Relaxed structures from a DFT study of Si on P's site at the P core of the 90° Shockley partial in InP (F-43m)

They can include metastable forms and reference structures, such as a clean host or a free molecule. Learned potentials proposed many of the starting structures, and made any amorphous part.

The defect in the dipole's cell (In288P287Si, charge -1), relaxed in r2SCAN:
576
Lattice="20.4103 -20.5032 0.021 22.9027 20.5032 -0.0398 0 0 16.707" pbc="T T T"
P 11.416 -10.664 0.022
P 21.136 -7.263 0.002
P 28.308 -7.263 -0.002
In 8.95 -6.364 0.016
In 23.546 -6.399 -0.001
In 30.71 -6.42 0.015
P 30.791 -3.857 -0.003
P 37.691 -3.931 0
P 8.85 -3.809 0.015
P 23.692 -3.839 -0.004
In 3.96 -2.977 0.006
In 18.93 -2.986 -0.005
In 1.105 0.427 0.003
In 8.183 0.406 0.034
P 36.882 2.94 -0.002
P 22.077 2.989 -0.013
In 17.379 3.899 -0.007
P 17.443 6.441 0.003
P 24.603 6.419 -0.009
P 31.88 6.368 0.039
In 19.834 7.282 -0.007
In 27.025 7.263 -0.004
In 34.306 7.252 -0.009
P 12.648 9.786 -0.015
P 19.841 9.832 0.002
P 27.054 9.827 -0.007
In 15.043 10.62 0.034
In 22.236 10.694 -0.011
In 29.473 10.687 0.006
P 22.181 13.251 -0.015
P 29.439 13.25 -0.015
In 17.387 14.027 -0.003
In 24.585 14.105 -0.022
In 19.634 17.492 -0.028
P 3.53 -0.44 0.067
In 31.871 3.785 0.099
P 15.007 13.163 0.091
In 14.544 0.593 0.194
In 33.204 -3.076 0.264
P 33.97 -0.608 0.917
In 12.055 0.595 1.46
P 36.035 -0.631 1.768
P 12.752 -3.717 1.927
In 12.672 -6.295 2.029
P 30.049 -0.492 1.995
In 25.377 0.445 1.993
In 40.855 0.449 2.049
P 11.425 3.038 2.012
In 6.754 3.897 2.031
In 13.787 3.94 2.045
In 9.066 7.282 2.028
P 17.625 -17.506 2.093
In 20.034 -16.647 2.097
P 19.913 -14.093 2.093
P 27.083 -14.06 2.065
In 15.027 -13.267 2.098
In 22.32 -13.24 2.091
P 15.035 -10.686 2.093
P 22.287 -10.683 2.087
P 29.449 -10.68 2.075
In 31.86 -9.896 2.085
In 10.214 -9.76 2.115
In 17.462 -9.824 2.094
In 24.687 -9.819 2.087
P 31.845 -7.36 2.089
P 17.516 -7.257 2.099
P 24.724 -7.265 2.084
P 10.23 -7.173 2.102
In 19.943 -6.405 2.092
In 27.126 -6.418 2.081
P 27.233 -3.861 2.071
P 5.22 -3.813 2.106
P 20.097 -3.844 2.096
In 36.518 -3.148 2.11
In 22.523 -2.968 2.079
In 29.634 -3.035 2.082
In 7.644 -2.912 2.141
In 15.28 -2.928 2.057
P 15.906 -0.442 2.115
P 22.937 -0.427 2.061
In 4.781 0.432 2.131
In 18.279 0.424 2.104
P 4.39 2.978 2.071
P 18.51 2.981 2.08
P 25.711 2.993 2.062
In 35.539 3.716 2.079
In 28.17 3.821 2.065
In 20.903 3.853 2.08
P 35.506 6.318 2.068
P 21.007 6.41 2.083
P 28.244 6.392 2.08
P 13.842 6.473 2.08
In 30.676 7.244 2.129
In 16.247 7.259 2.093
In 23.408 7.279 2.081
P 16.247 9.803 2.117
P 23.437 9.84 2.081
P 30.704 9.827 2.096
In 18.635 10.661 2.093
In 25.847 10.698 2.08
P 18.584 13.213 2.095
P 25.81 13.26 2.071
In 20.969 14.085 2.078
In 28.226 14.13 2.076
P 20.837 16.64 2.061
In 23.223 17.51 2.052
P 22.847 20.057 2.052
In 34.226 -6.535 2.22
P 33.03 2.883 2.243
P 7.235 -0.374 2.252
P 34.164 -3.998 2.401
In 32.361 0.404 2.641
P 12.318 -0.418 3.852
In 28.836 0.424 4.032
In 37.09 0.425 4.002
In 11.643 -2.882 4.087
P 26.446 -0.437 4.127
P 39.571 -0.437 4.065
P 14.925 2.971 4.118
P 7.875 3.106 4.141
In 39.285 3.838 4.133
In 10.266 3.939 4.11
P 10.257 6.481 4.118
P 24.436 16.649 4.145
In 19.636 17.525 4.138
P 21.228 -17.518 4.183
In 23.628 -16.659 4.184
P 16.275 -14.103 4.18
P 23.507 -14.105 4.179
In 18.695 -13.247 4.179
In 25.902 -13.249 4.171
P 11.419 -10.678 4.194
P 18.677 -10.686 4.177
P 25.855 -10.698 4.173
In 28.253 -9.869 4.168
In 13.832 -9.767 4.172
In 21.091 -9.83 4.175
P 21.142 -7.272 4.173
P 28.25 -7.329 4.172
P 13.859 -7.182 4.151
In 30.664 -6.589 4.184
In 16.31 -6.365 4.182
In 23.548 -6.401 4.17
In 9.029 -6.233 4.193
P 30.641 -4.067 4.162
P 37.705 -3.909 4.213
P 16.43 -3.802 4.189
P 23.69 -3.846 4.164
P 9.064 -3.627 4.199
In 3.936 -2.989 4.186
In 18.898 -2.966 4.178
In 26.098 -2.985 4.157
P 3.539 -0.446 4.177
P 19.357 -0.434 4.234
In 1.136 0.434 4.156
In 14.715 0.399 4.191
In 21.786 0.437 4.177
P 29.357 2.948 4.181
P 22.089 2.988 4.164
P 36.849 2.971 4.151
In 17.314 3.828 4.161
In 24.508 3.858 4.152
P 17.411 6.386 4.179
P 24.617 6.421 4.163
P 31.878 6.353 4.24
In 19.805 7.248 4.171
In 34.308 7.236 4.163
In 12.654 7.289 4.167
In 27.037 7.281 4.164
P 12.641 9.827 4.172
P 19.829 9.804 4.177
P 27.08 9.852 4.164
In 15.05 10.616 4.21
In 22.223 10.676 4.17
In 29.5 10.739 4.173
P 22.174 13.234 4.165
P 29.507 13.32 4.158
In 17.393 14.041 4.191
In 24.575 14.093 4.158
In 31.853 3.768 4.326
P 15.024 13.154 4.265
In 8.358 0.588 4.381
In 32.929 -3.124 4.485
P 32.252 -0.634 5.126
In 10.844 0.588 5.65
P 30.173 -0.631 5.948
P 36.122 -0.501 6.142
In 29.59 -3.127 6.242
In 40.817 0.433 6.155
In 25.359 0.459 6.243
P 11.432 3.036 6.174
In 20.893 3.84 6.248
In 13.822 3.856 6.221
In 28.135 3.852 6.245
P 13.836 6.411 6.236
In 9.067 7.277 6.219
P 25.802 13.243 6.244
In 28.215 14.107 6.241
P 20.832 16.653 6.231
In 23.219 17.523 6.23
P 22.849 20.073 6.198
P 17.599 -17.516 6.265
In 20.016 -16.661 6.269
P 19.902 -14.103 6.27
P 27.082 -14.066 6.274
In 22.311 -13.25 6.268
In 15.069 -13.223 6.269
P 15.052 -10.655 6.256
P 22.278 -10.692 6.267
P 29.45 -10.68 6.259
In 31.855 -9.875 6.287
In 10.216 -9.763 6.28
In 17.479 -9.814 6.263
In 24.677 -9.828 6.258
P 17.53 -7.254 6.255
P 24.709 -7.275 6.262
P 31.844 -7.337 6.298
P 10.23 -7.176 6.278
In 19.955 -6.404 6.26
In 27.112 -6.447 6.264
In 12.67 -6.298 6.263
P 27.193 -3.895 6.26
P 5.2 -3.843 6.264
P 20.107 -3.849 6.253
P 12.74 -3.714 6.268
In 22.531 -2.976 6.255
In 36.5 -3.049 6.281
In 7.611 -2.919 6.265
In 15.247 -2.912 6.299
P 6.99 -0.432 6.315
P 22.951 -0.438 6.258
In 4.623 0.425 6.3
In 18.117 0.431 6.307
P 4.381 2.983 6.259
P 18.486 2.976 6.254
P 25.692 3.005 6.251
In 35.634 3.84 6.28
In 6.756 3.888 6.257
P 21.002 6.401 6.258
P 28.234 6.415 6.26
P 35.555 6.404 6.254
In 16.231 7.243 6.268
In 23.406 7.267 6.251
In 30.663 7.274 6.3
P 16.242 9.79 6.294
P 23.434 9.827 6.256
P 30.699 9.848 6.267
In 18.634 10.646 6.266
In 25.845 10.682 6.252
P 18.593 13.197 6.269
In 20.97 14.094 6.25
In 34.235 -6.524 6.369
P 15.656 -0.376 6.416
P 33.217 2.938 6.424
P 34.183 -3.982 6.491
In 33.837 0.456 6.834
P 10.573 -0.435 8.027
In 29.133 0.423 8.205
In 37.349 0.401 8.182
In 25.894 -13.201 8.346
P 25.873 -10.653 8.348
In 28.278 -9.818 8.345
P 13.894 -7.227 8.327
In 16.335 -6.394 8.349
P 16.484 -3.841 8.344
P 23.696 -3.838 8.347
In 18.93 -2.986 8.348
In 26.106 -2.959 8.345
In 11.269 -2.902 8.259
P 19.361 -0.453 8.342
P 39.74 -0.453 8.285
P 26.636 -0.431 8.256
In 21.764 0.441 8.325
P 7.932 2.981 8.322
P 22.075 2.99 8.341
P 29.396 2.973 8.307
P 15.003 3.105 8.334
In 10.293 3.892 8.274
In 17.379 3.899 8.347
In 24.495 3.864 8.34
In 39.286 3.852 8.326
P 10.254 6.439 8.299
P 24.602 6.421 8.346
In 12.656 7.246 8.323
In 19.834 7.281 8.349
In 34.306 7.256 8.347
P 12.648 9.786 8.336
P 27.054 9.827 8.347
In 22.237 10.694 8.345
P 22.182 13.251 8.34
P 29.439 13.25 8.339
In 24.586 14.105 8.334
P 24.454 16.661 8.318
In 19.631 17.493 8.326
P 21.216 -17.521 8.359
In 23.613 -16.658 8.362
P 16.279 -14.09 8.362
P 23.51 -14.098 8.357
In 18.698 -13.238 8.36
P 11.417 -10.662 8.374
P 18.675 -10.676 8.357
In 13.843 -9.797 8.352
In 21.09 -9.823 8.355
P 21.138 -7.263 8.354
P 28.304 -7.266 8.354
In 8.95 -6.364 8.369
In 23.548 -6.398 8.352
In 30.705 -6.428 8.378
P 30.78 -3.866 8.367
P 37.687 -3.93 8.358
P 8.85 -3.809 8.368
In 3.962 -2.977 8.361
P 3.531 -0.44 8.421
In 1.106 0.427 8.359
In 8.184 0.406 8.388
P 36.875 2.939 8.35
P 17.443 6.442 8.356
P 31.881 6.374 8.382
In 27.025 7.264 8.353
P 19.842 9.832 8.358
In 15.042 10.623 8.382
In 29.473 10.687 8.36
P 15.004 13.168 8.438
In 17.386 14.026 8.351
In 14.544 0.593 8.548
In 31.871 3.793 8.457
In 33.181 -3.074 8.655
P 33.909 -0.597 9.264
In 12.055 0.595 9.815
P 35.988 -0.631 10.101
P 12.753 -3.716 10.281
P 30.08 -0.5 10.349
In 25.381 0.445 10.338
P 17.621 -17.506 10.444
In 20.03 -16.649 10.449
P 19.911 -14.094 10.446
P 27.081 -14.063 10.419
In 22.318 -13.241 10.444
P 15.038 -10.681 10.446
P 22.285 -10.685 10.44
P 29.447 -10.685 10.428
In 31.858 -9.903 10.439
In 17.464 -9.822 10.448
In 24.685 -9.821 10.441
P 31.841 -7.371 10.445
P 24.721 -7.267 10.438
In 19.945 -6.404 10.444
In 27.122 -6.42 10.439
In 12.672 -6.294 10.382
P 27.231 -3.864 10.428
P 20.098 -3.844 10.448
In 22.524 -2.968 10.431
In 15.28 -2.927 10.411
P 22.939 -0.427 10.406
In 40.841 0.447 10.398
P 4.389 2.976 10.424
P 11.425 3.038 10.365
P 18.51 2.981 10.434
P 25.716 2.992 10.413
In 35.529 3.731 10.432
In 28.179 3.818 10.428
In 6.753 3.895 10.384
In 13.787 3.94 10.399
In 20.903 3.852 10.435
P 35.512 6.33 10.421
P 21.007 6.41 10.438
P 28.248 6.39 10.433
P 13.841 6.473 10.433
In 9.064 7.278 10.381
In 16.246 7.261 10.445
In 23.409 7.279 10.437
P 23.437 9.839 10.436
P 30.706 9.825 10.448
In 18.634 10.663 10.447
In 25.848 10.698 10.435
P 18.582 13.214 10.449
P 25.811 13.26 10.426
In 20.966 14.087 10.431
In 28.227 14.129 10.43
P 20.834 16.642 10.414
In 23.22 17.511 10.404
P 22.837 20.057 10.401
In 15.03 -13.261 10.452
In 10.215 -9.759 10.469
P 17.518 -7.255 10.452
P 10.231 -7.172 10.456
P 5.221 -3.814 10.461
In 36.491 -3.148 10.459
In 29.632 -3.032 10.462
In 7.644 -2.913 10.495
P 15.906 -0.441 10.469
In 4.782 0.431 10.485
In 18.279 0.424 10.459
In 30.682 7.241 10.484
P 16.245 9.804 10.466
In 34.221 -6.54 10.572
P 7.236 -0.375 10.606
P 33.039 2.908 10.572
P 34.152 -4.017 10.768
In 32.394 0.431 11.097
P 12.319 -0.418 12.206
In 11.644 -2.882 12.441
P 39.556 -0.436 12.412
In 28.833 0.41 12.377
In 37.063 0.422 12.359
P 21.224 -17.52 12.535
In 23.624 -16.662 12.537
P 16.276 -14.104 12.533
P 23.503 -14.109 12.532
In 25.898 -13.255 12.525
In 18.695 -13.248 12.532
P 11.421 -10.673 12.548
P 18.677 -10.687 12.53
P 25.849 -10.705 12.527
In 28.247 -9.879 12.521
In 13.834 -9.763 12.525
In 21.09 -9.832 12.529
P 21.139 -7.273 12.527
P 28.241 -7.344 12.527
P 13.861 -7.179 12.504
In 30.652 -6.595 12.538
In 16.312 -6.363 12.535
In 23.545 -6.403 12.523
In 9.03 -6.234 12.547
P 30.651 -4.09 12.518
P 16.431 -3.8 12.542
P 23.685 -3.848 12.517
In 3.935 -2.989 12.539
In 18.9 -2.965 12.53
In 26.092 -2.986 12.512
P 3.535 -0.447 12.528
P 26.434 -0.44 12.47
In 1.13 0.432 12.506
In 14.716 0.4 12.545
In 21.793 0.435 12.528
P 29.375 2.938 12.532
P 14.924 2.972 12.472
P 22.092 2.987 12.517
P 36.841 2.973 12.5
P 7.874 3.104 12.495
In 17.314 3.829 12.514
In 39.277 3.836 12.484
In 10.265 3.938 12.464
In 24.513 3.853 12.506
P 17.409 6.387 12.532
P 24.62 6.418 12.517
P 10.256 6.479 12.472
In 19.804 7.249 12.525
In 34.309 7.241 12.517
In 12.653 7.287 12.521
In 27.041 7.278 12.518
P 12.64 9.824 12.527
P 19.827 9.805 12.53
P 27.082 9.85 12.517
In 22.222 10.677 12.524
In 29.503 10.735 12.527
P 22.172 13.235 12.518
P 29.508 13.317 12.512
In 17.385 14.048 12.542
In 24.573 14.094 12.511
P 24.435 16.649 12.497
In 19.627 17.528 12.488
P 37.695 -3.901 12.56
P 9.065 -3.628 12.553
P 19.361 -0.434 12.587
P 31.883 6.353 12.593
In 15.05 10.612 12.563
P 15.024 13.147 12.614
In 8.358 0.587 12.735
In 31.881 3.763 12.685
In 32.926 -3.057 12.833
Si 32.241 -0.627 13.51
In 10.844 0.588 14.004
P 30.094 -0.635 14.33
P 36.145 -0.492 14.523
In 40.812 0.431 14.502
P 11.431 3.036 14.528
P 22.846 20.073 14.548
P 17.595 -17.518 14.616
In 20.012 -16.663 14.621
P 19.9 -14.105 14.624
P 27.081 -14.068 14.627
In 22.309 -13.253 14.622
In 15.075 -13.214 14.622
P 22.275 -10.695 14.621
P 29.449 -10.684 14.613
P 15.056 -10.648 14.61
In 31.853 -9.877 14.641
In 10.217 -9.763 14.635
In 17.481 -9.811 14.617
In 24.674 -9.833 14.612
P 17.531 -7.252 14.609
P 24.702 -7.281 14.616
P 31.845 -7.342 14.649
P 10.231 -7.176 14.632
In 27.105 -6.455 14.616
In 19.955 -6.403 14.614
In 12.671 -6.297 14.617
P 27.181 -3.907 14.613
P 5.199 -3.844 14.617
P 20.106 -3.848 14.607
P 12.741 -3.713 14.622
In 29.575 -3.128 14.576
In 22.531 -2.977 14.609
In 36.491 -3.041 14.634
In 7.611 -2.92 14.618
P 22.953 -0.439 14.613
In 25.363 0.455 14.594
P 4.38 2.982 14.611
P 18.487 2.976 14.607
P 25.699 3.001 14.604
In 20.894 3.839 14.6
In 28.146 3.846 14.59
In 6.754 3.886 14.611
In 13.822 3.855 14.575
In 35.64 3.854 14.635
P 13.835 6.411 14.591
P 21.002 6.4 14.61
P 28.238 6.412 14.613
P 35.564 6.418 14.607
In 16.23 7.243 14.622
In 9.066 7.274 14.573
In 23.407 7.265 14.603
P 16.241 9.79 14.649
P 23.434 9.826 14.608
P 30.701 9.844 14.622
In 18.632 10.649 14.618
In 25.845 10.682 14.605
P 18.589 13.199 14.619
P 25.801 13.242 14.597
In 20.966 14.095 14.602
In 28.215 14.106 14.594
P 20.829 16.654 14.58
In 23.216 17.523 14.582
In 34.24 -6.534 14.723
In 15.248 -2.912 14.653
P 6.989 -0.433 14.668
In 4.62 0.424 14.651
In 18.121 0.431 14.66
In 30.668 7.267 14.655
P 34.188 -4.007 14.821
P 15.659 -0.376 14.769
P 33.241 2.96 14.794
In 33.823 0.438 15.186
P 10.572 -0.435 16.381
In 29.109 0.42 16.522
In 37.377 0.407 16.542
In 11.269 -2.903 16.613
P 39.763 -0.454 16.646
P 26.62 -0.431 16.626
In 10.293 3.892 16.628
P 21.215 -17.521 16.711
In 23.612 -16.658 16.715
P 16.281 -14.088 16.715
P 23.51 -14.099 16.71
In 18.7 -13.237 16.715
In 25.894 -13.201 16.699
P 18.675 -10.675 16.711
P 25.874 -10.652 16.702
In 13.842 -9.798 16.706
In 21.09 -9.823 16.709
In 28.28 -9.816 16.697
P 13.894 -7.228 16.681
In 16.334 -6.395 16.703
P 16.484 -3.841 16.698
In 26.101 -2.96 16.693
P 19.364 -0.453 16.696
In 21.768 0.44 16.68
P 7.932 2.981 16.676
P 29.393 2.969 16.664
P 15.003 3.105 16.687
In 24.497 3.862 16.689
In 39.29 3.854 16.682
P 10.254 6.439 16.654
In 12.656 7.247 16.678
P 24.452 16.662 16.669
